Calculated properties

A two-dimensional (2D) nanosheet of Bi₃SbTe₆ was studied in PBEsol, where its electron affinity equals 4.4 eV.
The point defect Va_V× in TaVN₂ [P6̄m2, #187] (36-atom host supercell, chemical potentials taken from the elemental phases) was studied in PBEsol, where its formation energy equals 4.6 eV.
Within MACE-MPA-0 (machine-learned potential), a neutral H interstitial in SiGe [P3m1] (32-atom cell, Ge-rich) is found to have a formation energy of 1.1 eV.
Within PET-MAD-S 1.6 (machine-learned potential), a two-dimensional (2D) nanosheet of Mo₃Se₅S is found to have a mean in-plane Young's modulus of the sheet of 102.9 N/m.
Within PBEsol, a HfTiSi₂(010) slab [P2₁/m, #11] (7.4 Å thick layer) is found to have a density of states within about 0.2 eV of the Fermi level of 0.582 states/eV per atom.
Within HSE06@PBE, a corundum-type indium sesquioxide(0001) slab [R3̄c, #167] (9.7 Å thick layer) is found to have an electron affinity of 4.8 eV. Measurements on In2O3 (Ia-3) find an electron affinity of 4.5 eV.
A sheet of W3MoS6Se2 [Cm] (1 layer) was studied in optB88-vdW, where its electron effective mass equals 0.48 electron masses.
A two-dimensional (2D) nanosheet of HfSn₂S₆ [C2/m, #12] (2L) was studied in HSE06@PBE, where its computed band gap equals 1.8 eV.